r2SCAN+rVV10 with HSE06 band edges predicts that the point defect B_Si in SiS2 in P21/c, no. 14 has a full width at half maximum of the emission band at 300 K for electron capture at charge 0 of 0.47 eV.
DFT-r2SCAN gives the BaAuSeF(110) surface in Cmme, no. 67 (terminated by a half-occupied layer of Au, with BaSeF beneath) an isotropic part of the surface stress tensor (positive for tension) of 0.2 N/m.
DFT-r2SCAN predicts that the (100) surface of ErCoGa5 in P4/mmm (ending in half a plane of Ga over ErCoGa2) has an isotropic part of the surface stress tensor (positive for tension) of 1.8 N/m.
r2SCAN+rVV10 predicts that a neutral F vacancy in BaSb2F12 in P-1 (site 2i at 0.24 0.4 0.55, F-rich) has an energy of formation with atoms fixed at their unrelaxed positions of 4.11 eV and a total moment difference (final − initial) of 1 μB.
r2SCAN+rVV10 with HSE06 band edges gives the point defect Mg_In in CuIn3P2Te2 in P-4m2, no. 115 (1d site at (0, 0, 0.5)) a (−/0) level relative to the valence band maximum of 0.04 eV and a (−/0) level's depth below the conduction band minimum of 0.76 eV.
DFT-HSE06 predicts that SiAs2 in Pbam, no. 55 has a theoretical monolayer band gap of 2.09 eV.
DFT-HSE06 predicts that the C8H4ClN2OTl(012) surface in P21/c, no. 14 (H-terminated, with 2 H (out of TlH2), Tl (out of TlH2) and C beneath, from the bulk band edges) has an IP of 5.73 eV.
r2SCAN+U+rVV10 gives Cr3TeI6Cl in P3m1, no. 156 an overall nucleus-to-nucleus thickness of the 2D sheet of 3.20 Å, a center-to-center distance between adjacent layers in the bulk of 6.48 Å and a minimum interatomic separation between neighbouring layers of 4.01 Å.
DFT-HSE06 predicts that the point defect V_P in Mg2Si2AsP3 in C2, no. 5 (4c position, (x, y, z) = (0.25, 0.26, 0.71)) (remark: further charges may be stable) has a (+/3+) level relative to the valence band maximum of 0.30 eV, a (+/3+) level's depth below the conduction band minimum of 1.63 eV, a (0/+) level relative to the valence band maximum of 1.04 eV, a (0/+) level's depth below the conduction band minimum of 0.89 eV, a (−/0) level relative to the valence band maximum of 1.33 eV and a (−/0) level's depth below the conduction band minimum of 0.60 eV.
DFT-HSE06 gives the AgSc(SO4)2(110) surface in C2/m, no. 12 (O-terminated, with S and O beneath, from the bulk band edges) an IP of 9.85 eV.
r2SCAN+rVV10 gives Nb3TeBr4Cl3 in P3m1, no. 156 a cell volume per atom of 26.2 Å³ per atom.
r2SCAN with HSE06 band edges gives the point defect V_O in scheelite-type CaMoO4 in I41/a, no. 88 (remark: further charges may be stable) a no. of unpaired electrons for defect charge +2 of 0.00, a no. of unpaired electrons for defect charge +1 of 1 and a no. of unpaired electrons for defect charge 0 of 0.00.
r2SCAN with HSE06 band edges gives the point defect V_O in Sr2GaTaO6 in I4/m, no. 87 (Wyckoff 4e, x = 0, y = 0, z = 0.25) (remark: further charges may be stable) a (0/2+) level relative to the valence band maximum of 3.47 eV, a (0/2+) level's depth below the conduction band minimum of 2.19 eV, a (−/0) level relative to the valence band maximum of 4.87 eV, a (−/0) level's depth below the conduction band minimum of 0.80 eV, a (2−/−) level relative to the valence band maximum of 5.04 eV and a (2−/−) level's depth below the conduction band minimum of 0.62 eV.
r2SCAN with HSE06 band edges predicts that the point defect F_Se in ZnAlPSe in R3m, no. 160 has a full width at half maximum of the emission band at 300 K for hole capture at charge -1 of 0.43 eV.
DFT-r2SCAN gives the (101) surface of Tm2Mn3Si5 in P4/mnc (ending in Tm2Si2 over 2 Si) an E_surf of 1.37 J/m^2.
r2SCAN with HSE06 band edges gives the point defect Mo_As in CaAs2O6 in P-31m, no. 162 (growth conditions most conducive to defect formation) a formation energy (EF = Eg/2) of 1.26 eV.
DFT-HSE06 gives the point defect Nb_In in InNbO4 in P2/c, no. 13 a full width at half maximum of the emission band at 300 K for hole capture at charge +1 of 0.69 eV.
DFT-r2SCAN gives a dilute In solute in La4Rh3 in I-43d, no. 220 (remark: it replaces Rh) an enthalpy of solution at saturation of 0.73 eV and a solute-induced volume change of 15.7 Å³ per solute atom.
r2SCAN+rVV10 with HSE06 band edges gives Be vacancy in ZnBeTe2 in Pmn21 (in the growth that favours it most) (remark: further charges may be stable) an E_f(q = -1, EF = E_VBM) of 2.20 eV and an E_f(q = -2, EF = E_VBM) of 2.58 eV.
DFT-HSE06 predicts that interstitial H in BaLa2ZnS5 in I4/mcm has a (−/+) level relative to the valence band maximum of 1.98 eV and a (−/+) level's depth below the conduction band minimum of 0.36 eV.
DFT-r2SCAN predicts that the orthorhombic La2TiO5(001) surface (O-terminated, with La beneath, from the bulk band edges) has an IP of 5.36 eV.
DFT-r2SCAN gives the RbSbBrF3(1-10) surface in P-1, no. 2 (F-terminated, with Sb beneath) an isotropic part of the surface stress tensor (positive for tension) of 0.2 N/m.
r2SCAN with HSE06 band edges gives N on O's site in LuTaO4 in I41/a (in the growth that favours it most) (remark: further charges may be stable) an E_f(q = +3, EF = E_VBM) of -2.27 eV, an E_f(q = +2, EF = E_VBM) of -1.32 eV, an E_f(q = +1, EF = E_VBM) of 0.63 eV, an E_f(q = 0, EF = E_VBM) of 2.49 eV and an E_f(q = -1, EF = E_VBM) of 4.29 eV.
PBE0 predicts that the B_Si-Na_i complex in α-quartz SiO2 has a (0/+) level relative to the valence band maximum of 1.44 eV.
r2SCAN+U predicts that the ScCrO3(100) surface in Pnma, no. 62 (terminated by 2 O, with ScO beneath, from the bulk band edges) has an IP of 5.60 eV.
DFT-HSE06 gives the point defect Co_Mg in MgZnSe2 in Pmn21, no. 31 a (−/0) level relative to the valence band maximum of 2.88 eV and a (−/0) level's depth below the conduction band minimum of 0.10 eV.
DFT-r2SCAN predicts that güggenite (Cu2MgO3) has a net spin moment of 0.00 Bohr magnetons per atom.
DFT-r2SCAN gives a random alloy of CuInxRh1−xO2 (x = 0.733) in R-3m, no. 166 an E_f of -1.19 eV per atom.
DFT-HSE06 predicts that the point defect H_i in Sr7Hf(BO3)6 in R-3, no. 148 has a (−/+) level relative to the valence band maximum of 3.59 eV and a (−/+) level's depth below the conduction band minimum of 2.53 eV.
DFT-HSE06 predicts that Ca on Al's site next to Cl on O's site in alpha-Al2O3 in R-3c (remark: Ca_Al–Cl_O(-2) has rearranged away from the named sites; the host may rearrange around Ca_Al–Cl_O(-2); at or just beyond a band edge in HSE06) has a (2−/0) level relative to the valence band maximum of 8.16 eV and a (2−/0) level's depth below the conduction band minimum of -0.05 eV.
r2SCAN+rVV10 predicts that KPuBr4 in C2/m, no. 12 has a shortest Pu–Br bond length of 2.82 Å and a shortest K–Br bond length of 3.26 Å.
r2SCAN+rVV10 gives the Zn4MnTe5(11-4) surface in Cm, no. 8 (Zn4MnTe5-terminated, with Zn4MnTe5 beneath) a mean E_surf of 0.46 J/m^2 and a directionally averaged mean tensile surface stress f of 0.3 N/m.